DFT results

1. chlorine-passivated α-Al₂O₃(0001), 5.1 terminal Cl + 5.1 bridging OH per nm², C atom (in C4H12NSi; bonded to 2 H, N and C; one of 2 alike) of the adsorbed product of the step O-H* + SiH2(NEt2)2 → O-SiH2(NEt2)* + HNEt2, adsorbed at a surface density of 0.73 × 10¹⁴ per cm²: r2SCAN+rVV10 (remark: the product may have lower forms) r(C-H) 1.09 angstrom, r(C-N) 1.51 angstrom, length of the C–C bond 1.52 angstrom, vertical offset Δz from the highest non-H atom of the pre-adsorption surface 0.4 angstrom
2. clean bixbyite In₂O₃(111) surface, C atom (bonded to 3 H and C) of intact adsorbed EtSH, adsorbed at a surface density of 0.56 × 10¹⁴ per cm²: r2SCAN+rVV10 (remark: at best metastable, as a reacted form is lower) r(C-H) 1.09 angstrom, length of the C–C bond 1.52 angstrom, vertical offset Δz from the highest non-H atom of the pre-adsorption surface 2.7 angstrom
3. (2×2) phase of fcc-site O on Ir(111) at 1/4 ML coverage, C atom (bonded to 2 H, N and C; one of 2 alike) of intact adsorbed HNEt2, adsorbed at a surface density of 0.98 × 10¹⁴ per cm²: r2SCAN+rVV10 r(C-H) 1.09 angstrom, r(C-N) 1.49 angstrom, length of the C–C bond 1.52 angstrom, vertical offset Δz from the highest non-H atom of the pre-adsorption surface 1.8 angstrom
4. beta-Si₃N₄ (0001) (clean surface), C atom (bonded to H, 2 C and Ru; one of 6 alike) of intact adsorbed Ru(EtCp)2, adsorbed at a surface density of 0.67 × 10¹⁴ per cm²: r2SCAN+rVV10 (remark: the surface is metastable, as it has a lower form; partly dissociated, with a bond stretched by over 18%) r(C-H) 1.09 angstrom, d_min(C–C) 1.45 angstrom, longest C–C bond 1.56 angstrom, r(C-Ru) 2.17 angstrom, vertical offset Δz from the highest non-H atom of the pre-adsorption surface 2.1 angstrom
5. α-cristobalite SiO₂(101) slab terminated by 2.4 Me3SiO and 2.4 OH groups per nm² of surface, C atom (in a molecule with no bond to the surface; bonded to 3 H and O; one of 3 alike) of intact adsorbed SiPh(OMe)3, adsorbed at a surface density of 0.61 × 10¹⁴ per cm²: r2SCAN+rVV10 (remark: one of several forms of this termination) r(C-H) 1.09 angstrom, r(C-O) 1.44 angstrom, vertical offset Δz from the highest non-H atom of the pre-adsorption surface -1.2 angstrom
6. bare (110)-oriented molybdenum surface, C atom (bonded to 2 H, N and C; one of 2 alike) of intact adsorbed HNEt2, adsorbed at a surface density of 0.89 × 10¹⁴ per cm²: r2SCAN+rVV10 r(C-H) 1.10 angstrom, r(C-N) 1.49 angstrom, length of the C–C bond 1.51 angstrom, vertical offset Δz from the highest non-H atom of the pre-adsorption surface 3.2 angstrom
7. H/Ru(0001) (1 ML, fcc hollow), C atom (in C12H33HfN4, which has no bond to the surface; bonded to 2 H, N and C; C-N 1.46 Å, C-C 1.51 Å) of reacted Hf(NEtMe)4 (turned into C12H33HfN4 (with H from the slab, with no bond to the surface)), adsorbed at a surface density of 0.63 × 10¹⁴ per cm²: r2SCAN+rVV10 (remark: other products may be lower) r(C-H) 1.10 angstrom, vertical offset Δz from the highest non-H atom of the pre-adsorption surface 3.9 angstrom